First-principles data

We ran HSE06 on Br added to a Si dangling bond backed by two C and one N, near the interface between nitrided SiO2 and the (11-20) face of 4H-SiC (site 0.7 Å into 4H-SiC from slab interface 2) (remark: one site in one model; shallow levels aren't counted; a lower structure may be missing) and found that its stable charge across the gap of 4H-SiC is 0.00 e.